Calculations on trigonal CaPtIrO6 (#163) with DFT-r2SCAN yield a mean on-site interatomic force constant (IFC) for Ca of 99 N/m, a mean on-site interatomic force constant (IFC) for Pt of 662 N/m, a mean on-site interatomic force constant (IFC) for Ir of 713 N/m and a mean on-site interatomic force constant (IFC) for O of 231 N/m.
With r²SCAN+rVV10, we obtain for trigonal HfTi2S6 (#162) a mean on-site interatomic force constant (IFC) for Hf of 192 N/m, a mean on-site interatomic force constant (IFC) for Ti of 139 N/m and a mean on-site interatomic force constant (IFC) for S of 135 N/m.
Calculations on rhombohedral La4Ce3YN8 (#166) with DFT-r2SCAN yield a mean on-site interatomic force constant (IFC) for La of 138 N/m, a mean on-site interatomic force constant (IFC) for Ce of 170 N/m, a mean on-site interatomic force constant (IFC) for Y of 151 N/m and a mean on-site interatomic force constant (IFC) for N of 69 N/m.
With r²SCAN+rVV10, we obtain for AgCd2GaSe4 (I-42m) a mean on-site interatomic force constant (IFC) for Ag of 48 N/m, a mean on-site interatomic force constant (IFC) for Cd of 90 N/m, a mean on-site interatomic force constant (IFC) for Ga of 154 N/m and a mean on-site interatomic force constant (IFC) for Se of 128 N/m.
With DFT-r2SCAN, we obtain for monoclinic SrBiCuOSe2 (#11) a mean on-site interatomic force constant (IFC) for Sr of 85 N/m, a mean on-site interatomic force constant (IFC) for Bi of 156 N/m, a mean on-site interatomic force constant (IFC) for Cu of 38 N/m, a mean on-site interatomic force constant (IFC) for O of 147 N/m and a mean on-site interatomic force constant (IFC) for Se of 82 N/m.
With r²SCAN+U, we obtain for ZnFeCrO4 (Imma) a mean on-site interatomic force constant (IFC) for Zn of 163 N/m, a mean on-site interatomic force constant (IFC) for Fe of 248 N/m, a mean on-site interatomic force constant (IFC) for Cr of 363 N/m and a mean on-site interatomic force constant (IFC) for O of 220 N/m.
With DFT-r2SCAN, we obtain for γ-CuMoO4 (P-1) a mean on-site interatomic force constant (IFC) for Cu of 198 N/m, a mean on-site interatomic force constant (IFC) for Mo of 751 N/m and a mean on-site interatomic force constant (IFC) for O of 247 N/m.
With r²SCAN+rVV10, we obtain for monoclinic Sc4GeTe4 (#12) a mean on-site interatomic force constant (IFC) for Sc of 100 N/m, a mean on-site interatomic force constant (IFC) for Ge of 125 N/m and a mean on-site interatomic force constant (IFC) for Te of 96 N/m.
With DFT-r2SCAN, we obtain for monoclinic MnRhTiS4 (#8) a mean on-site interatomic force constant (IFC) for Mn of 72 N/m, a mean on-site interatomic force constant (IFC) for Rh of 170 N/m, a mean on-site interatomic force constant (IFC) for Ti of 162 N/m and a mean on-site interatomic force constant (IFC) for S of 132 N/m.
Calculations on tetragonal AgZn2GaSe4 (#121) with DFT-r2SCAN yield a mean on-site interatomic force constant (IFC) for Ag of 56 N/m, a mean on-site interatomic force constant (IFC) for Zn of 90 N/m, a mean on-site interatomic force constant (IFC) for Ga of 157 N/m and a mean on-site interatomic force constant (IFC) for Se of 136 N/m.
With r²SCAN+rVV10, we obtain for monoclinic CaSc2Se4 (#10) a mean on-site interatomic force constant (IFC) for Ca of 82 N/m, a mean on-site interatomic force constant (IFC) for Sc of 120 N/m and a mean on-site interatomic force constant (IFC) for Se of 103 N/m.
With DFT-r2SCAN, we obtain for monoclinic Zn2SiF8 (#12) a mean on-site interatomic force constant (IFC) for Zn of 160 N/m, a mean on-site interatomic force constant (IFC) for Si of 609 N/m and a mean on-site interatomic force constant (IFC) for F of 170 N/m.
With DFT-r2SCAN, we obtain for Cs3NaCr2O8 (P-3m1) a mean on-site interatomic force constant (IFC) for Cs of 42 N/m, a mean on-site interatomic force constant (IFC) for Na of 29 N/m, a mean on-site interatomic force constant (IFC) for Cr of 1005 N/m and a mean on-site interatomic force constant (IFC) for O of 250 N/m.
With DFT-r2SCAN, we obtain for rhombohedral Zn3GaCr8S16 (#160) a mean on-site interatomic force constant (IFC) for Zn of 102 N/m, a mean on-site interatomic force constant (IFC) for Ga of 145 N/m, a mean on-site interatomic force constant (IFC) for Cr of 195 N/m and a mean on-site interatomic force constant (IFC) for S of 155 N/m.
Calculations on orthorhombic MgFeInO4 (#74) with r²SCAN+U yield a mean on-site interatomic force constant (IFC) for Mg of 160 N/m, a mean on-site interatomic force constant (IFC) for Fe of 288 N/m, a mean on-site interatomic force constant (IFC) for In of 309 N/m and a mean on-site interatomic force constant (IFC) for O of 195 N/m.
Calculations on tetragonal PtAlCrO6 (#102) with DFT-r2SCAN yield a mean on-site interatomic force constant (IFC) for Pt of 744 N/m, a mean on-site interatomic force constant (IFC) for Al of 265 N/m, a mean on-site interatomic force constant (IFC) for Cr of 363 N/m and a mean on-site interatomic force constant (IFC) for O of 269 N/m.
Calculations on ZrS2 (R-3m) with r²SCAN+rVV10 yield a mean on-site interatomic force constant (IFC) for Zr of 170 N/m and a mean on-site interatomic force constant (IFC) for S of 127 N/m.
Calculations on orthorhombic La5Ge2C2 (#55) with DFT-r2SCAN yield a mean on-site interatomic force constant (IFC) for La of 95 N/m, a mean on-site interatomic force constant (IFC) for Ge of 72 N/m and a mean on-site interatomic force constant (IFC) for C of 260 N/m.
With r²SCAN+U, we obtain for rhombohedral Sr4Ca3MnO8 (#166) a mean on-site interatomic force constant (IFC) for Sr of 145 N/m, a mean on-site interatomic force constant (IFC) for Ca of 136 N/m, a mean on-site interatomic force constant (IFC) for Mn of 64 N/m and a mean on-site interatomic force constant (IFC) for O of 104 N/m.
Calculations on tetragonal Cu2HgO4 (#141) with DFT-r2SCAN yield a mean on-site interatomic force constant (IFC) for Cu of 417 N/m, a mean on-site interatomic force constant (IFC) for Hg of 102 N/m and a mean on-site interatomic force constant (IFC) for O of 214 N/m.
Calculations on tetragonal Ba2MnNbO6 (#139) with r²SCAN+U yield a mean on-site interatomic force constant (IFC) for Ba of 117 N/m, a mean on-site interatomic force constant (IFC) for Mn of 270 N/m, a mean on-site interatomic force constant (IFC) for Nb of 425 N/m and a mean on-site interatomic force constant (IFC) for O of 165 N/m.
With r²SCAN+rVV10, we obtain for tetragonal Ba3Mn2S6 (#139) a mean on-site interatomic force constant (IFC) for Ba of 66 N/m, a mean on-site interatomic force constant (IFC) for Mn of 123 N/m and a mean on-site interatomic force constant (IFC) for S of 77 N/m.
Calculations on PtSe2 (R-3m) with r²SCAN+rVV10 yield a mean on-site interatomic force constant (IFC) for Pt of 295 N/m and a mean on-site interatomic force constant (IFC) for Se of 157 N/m.
Calculations on LuCuS2 (Pnma) with DFT-r2SCAN yield a mean on-site interatomic force constant (IFC) for Lu of 135 N/m, a mean on-site interatomic force constant (IFC) for Cu of 51 N/m and a mean on-site interatomic force constant (IFC) for S of 130 N/m.
Calculations on rhombohedral Zn3Al2Se6 (#146) with DFT-r2SCAN yield a mean on-site interatomic force constant (IFC) for Zn of 100 N/m, a mean on-site interatomic force constant (IFC) for Al of 167 N/m and a mean on-site interatomic force constant (IFC) for Se of 137 N/m.
With DFT-r2SCAN, we obtain for orthorhombic YGaSi (#74) a mean on-site interatomic force constant (IFC) for Y of 104 N/m, a mean on-site interatomic force constant (IFC) for Ga of 150 N/m and a mean on-site interatomic force constant (IFC) for Si of 159 N/m.
Calculations on tetragonal ScSn2 (#141) with DFT-r2SCAN yield a mean on-site interatomic force constant (IFC) for Sc of 81 N/m and a mean on-site interatomic force constant (IFC) for Sn of 88 N/m.
With r²SCAN+rVV10, we obtain for triclinic C10H16N2O8 (#2) a mean on-site interatomic force constant (IFC) for C of 831 N/m, a mean on-site interatomic force constant (IFC) for H of 230 N/m, a mean on-site interatomic force constant (IFC) for O of 443 N/m and a mean on-site interatomic force constant (IFC) for N of 972 N/m.
With DFT-r2SCAN, we obtain for hexagonal Zr5AgSn3 (#193) a mean on-site interatomic force constant (IFC) for Zr of 129 N/m, a mean on-site interatomic force constant (IFC) for Ag of 65 N/m and a mean on-site interatomic force constant (IFC) for Sn of 136 N/m.
Calculations on tetragonal PtVO4 (#109) with DFT-r2SCAN yield a mean on-site interatomic force constant (IFC) for Pt of 688 N/m, a mean on-site interatomic force constant (IFC) for V of 300 N/m and a mean on-site interatomic force constant (IFC) for O of 264 N/m.
Calculations on Ba2ZnMoO6 (Fm-3m) with DFT-r2SCAN yield a mean on-site interatomic force constant (IFC) for Ba of 112 N/m, a mean on-site interatomic force constant (IFC) for Zn of 103 N/m, a mean on-site interatomic force constant (IFC) for Mo of 539 N/m and a mean on-site interatomic force constant (IFC) for O of 171 N/m.
With DFT-r2SCAN, we obtain for monoclinic LiLa2NbO6 (#14) a mean on-site interatomic force constant (IFC) for Li of 41 N/m, a mean on-site interatomic force constant (IFC) for La of 182 N/m, a mean on-site interatomic force constant (IFC) for Nb of 470 N/m and a mean on-site interatomic force constant (IFC) for O of 166 N/m.